DFT results

| crystal | case | method | remark | Pt 4f7/2 core-level binding energy (CLBE, Fermi-level reference, aligned to one measured peak) [eV] | Pt 4f7/2 BE shift from the substrate signal [eV] | initial-state term of ΔEB(Pt 4f7/2) relative to the substrate line [eV] | final-state (screening) contribution to the Pt 4f7/2 binding energy shift from the substrate line [eV] |
|---|---|---|---|---|---|---|---|
| pristine Pt(111) | surface Pt atom (bonded to 9 Pt, and to F of the adsorbate; 0.1 Å above the adsorbate-free surface's top heavy atom; one of 2 alike) beside reacted F2 (split into 2 × F (on Pt)), θ = 0.94 nm⁻² | r2SCAN ΔSCF on r2SCAN+rVV10 geometries | its lab check passed, but had no case like this; other products may be lower | 71.53 | 0.47 | 0.36 | 0.11 |